Cu2O(100) with bridging OH at an areal density of 5.6/nm², standing in for copper's native oxide, reaction [C4H9S]* + HfCl4 → Cl* + [C4H9S]HfCl3 at a full inhibitor layer of butanethiol (bound by BuSH + OH* → C4H9S* + H2O; 5.6 per nm²), less one molecule per cell,, 1.43 nm² slab cell, gas phase at 10 Pa by transition-state theory on r²SCAN+rVV10 (remark: not checked against measurements; from a constrained structure, not a true saddle; the true top may be higher; with estimated vibrations) => log10 A (s⁻¹), reaction from the adsorbed state, 250 °C 12.2, log10(k/s⁻¹) from the adsorbed state at 250 °C -6.9
gas-phase electron-impact dissociative ionization e + MoO2H → MoO2⁺ + H + 2e by r²SCAN-D4//ωB97X-D3(BJ) (remark: not checked against measurements) => 0 K thermochemical threshold energy 11.66 eV
bare TiN(100) slab, WCl5 adsorbed on a full inhibitor layer of acetylacetone (enol) (bound by Hacac → C5H7O2* + ½ H2; 3.4 per nm²), 1.78 nm² periodic slab model by transition-state theory on r²SCAN+rVV10 (remark: not checked against measurements; each molecule is taken to wait as the bound ion; the adsorbed precursor is ionized, so this holds only at about one per cell; with estimated vibrations) => Arrhenius activation energy of molecular desorption at 400 °C 1.65 eV, log10 of the desorption prefactor of the molecularly adsorbed species in s⁻¹ at 400 °C 17.0, log10 of the molecular desorption rate constant in s⁻¹ at 250 °C 1.1, log10 of the molecular desorption rate constant in s⁻¹ at 400 °C 4.6, log10 of the molecular desorption rate constant in s⁻¹ at 550 °C 6.9
hexagonal GeO2, diffusion of the F_O-Va_O complex, path: the lowest for long-range travel, charge +1 by DFT-r2SCAN (remark: a rival form or path lies close; not checked against measurements) => ΔVm (> 0 if the migration barrier rises under compression) -7.7 Å^3, strain derivative of the migration barrier for biaxial strain in the (001) plane (tensile positive) 14 meV/%, lower limit over orientations of the slope of hopping barrier versus tensile strain, uniaxial loading along [100] -13 meV/%, upper limit over orientations of the slope of hopping barrier versus tensile strain, uniaxial loading along [100] 30 meV/%
single germanium solute atom on a substitutional site 1.4 Å below the (100) surface of molybdenum by rev-vdW-DF2 (remark: this method missed its lab check on pure metals; run without spin, though it may be magnetic) => E_f(Ge_Mo) with respect to solid Ge and Mo 0.40 eV, segregation energy E_seg with respect to the same type of site at a depth of 4.6 Å (negative if this site is favoured) -0.03 eV
bare Ru(0001), C atom (in C2H5S; bonded to 3 H and C) of the adsorbed product of the step EtSH → SEt* + H* (EtSH dissociates at a bond to H), coverage 0.99 per nm² by PBEsol ΔSCF on r²SCAN+rVV10 geometries (remark: not checked against measurements; the product may have lower forms) => core-level C 1s binding-energy shift (relative to C bonded to 3 H and C in gaseous EtSH, after adding the adsorbate-free surface's work function) -0.85 eV
amorphous Si3N4 surface with 4.3 NH2 nm⁻² and 4.3 NH nm⁻², reaction [C6H3N3]H* + RuO4 → [C6H3N3]ORuO2(OH)* at a full inhibitor layer of benzotriazole (bound by benzotriazole + NH2* → C6H4N3* + NH3; 3.4 per nm²), 1.16 nm² periodic slab model by HSE06-D3(BJ)//r²SCAN+rVV10 (remark: not checked against measurements; its edge-sharing tetrahedra may be unusually reactive; one patch of a glass that a learned potential made; the slab has a lower form) => apparent barrier (transition state vs. separated reactants) 0.22 eV, reaction barrier from the adsorbed state 0.86 eV, E(adsorbed products) − E(separated reactants) -2.23 eV
a rearranged form of amorphous SiO2 with free OH, 1.45 nm² cell by HSE06//r²SCAN+rVV10 (remark: one patch of a glass that a learned potential made) => VBM of the upper half of the slab vs. vacuum -9.20 eV, conduction band minimum of the slab's upper half relative to vacuum -1.76 eV